[GGA-PBEsol] La2Y2Ge2O in I4/mmm, (100) surface, 6.8 Å film: surface formation energy = 1.17 J m⁻²
[DFT-LDA] MgPt4Pd4 intermetallic in I4/mmm, No. 139, (110) surface plane, t_film = 11.8 Å (remark: doubtful: it includes the strain energy of another functional's geometry): surface formation energy = 2.51 J m⁻²
[r²SCAN] LiYbPb intermetallic in P-6m2, No. 187, (11-20) surface plane, t_film = 9.7 Å: surface formation energy = 0.85 J m⁻²
[SevenNet-l3i5 (machine-learned potential)] Ca2PtAu intermetallic in P21/m, No. 11, (010) surface plane, t_film = 8.8 Å: surface formation energy = 0.60 J m⁻²
[r²SCAN] CoPdNi2 intermetallic in P3m1, No. 156, (11-20) surface plane, t_film = 3.9 Å: surface formation energy = 2.00 J m⁻²
[r²SCAN] Hf4AuZnN2 in P-6m2, (11-20) surface, 8.0 Å film: surface formation energy = 1.92 J m⁻²
[vdW-DF3-opt2] Ge2SeTe(010) surface in Cm, No. 8, t_film = 4.0 Å (remark: doubtful: it includes the strain energy of another functional's geometry): surface formation energy = 0.36 J m⁻²
[GGA-PBEsol] titanium indium selenide (Ti3In2Se6) in C2/m, No. 12, (010) surface plane, t_film = 5.3 Å: surface formation energy = 0.69 J m⁻²
[HSE] Ba2CaO6Te(110) surface in Fm-3m, No. 225, t_film = 8.9 Å: surface formation energy = 1.16 J m⁻²
[r²SCAN] FH3K4(100) surface in I4/mmm, No. 139, t_film = 5.5 Å: surface formation energy = 0.17 J m⁻²
[EAM (force field)] WPd4Au intermetallic in Pmmm, No. 47, (110) surface plane, t_film = 6.8 Å: surface formation energy = 1.48 J m⁻²
[SevenNet-0 (machine-learned potential)] MgSc6Ir5 intermetallic in Immm, No. 71, (001) surface plane, t_film = 20.6 Å: surface formation energy = 1.34 J m⁻²
[HSE12s] Mg3Y4Bi in R-3m, (11-20) surface, 13.3 Å film (remark: doubtful: it includes the strain energy of another functional's geometry): surface formation energy = 0.88 J m⁻²
[GGA-PBEsol] lanthanum tantalum nitride (La3Ta2N6) in I4/mmm, No. 139, (101) surface plane, t_film = 11.9 Å: surface formation energy = 1.35 J m⁻²
[HSE] Mg2LaZn4 in I4/mmm, (100) surface, 3.5 Å film (remark: doubtful: it includes the strain energy of another functional's geometry): surface formation energy = 1.05 J m⁻²
[vdW-DF3-opt1] Nb4Ir5Zn intermetallic in P4/mmm, No. 123, (101) surface plane, t_film = 8.5 Å (remark: doubtful: it includes the strain energy of another functional's geometry): surface formation energy = 2.99 J m⁻²
[HSE] Y4Pd2Ag in R-3m, (10-11) surface, 8.4 Å film (remark: doubtful: it includes the strain energy of another functional's geometry): surface formation energy = 0.89 J m⁻²
[r²SCAN] D03 Ta3W(110) surface, t_film = 4.6 Å: surface formation energy = 2.80 J m⁻²
[r²SCAN] CCr3N(110) surface in Cmcm, No. 63, t_film = 5.3 Å: surface formation energy = 2.64 J m⁻²
[r2SCAN+SOC] Pt4ZnAl3 intermetallic in I4/mmm, No. 139, (100) surface plane, t_film = 6.0 Å (remark: doubtful: it includes the strain energy of another functional's geometry): surface formation energy = 1.67 J m⁻²
[GGA-PBEsol] Sc6IrAg5 intermetallic in Cmmm, No. 65, (010) surface plane, t_film = 7.1 Å: surface formation energy = 1.27 J m⁻²
[GGA-PBEsol] zirconium platinum germanide (Zr2PtGe) in P21/m, No. 11, (010) surface plane, t_film = 3.9 Å: surface formation energy = 1.94 J m⁻²
[GGA-PBEsol] Ta5W4Pt intermetallic in P4/mmm, No. 123, (101) surface plane, t_film = 12.7 Å: surface formation energy = 3.45 J m⁻²
[GGA-PBEsol] Mg3Bi2 in R-3c, (0001) surface, 17.2 Å film: surface formation energy = 0.40 J m⁻²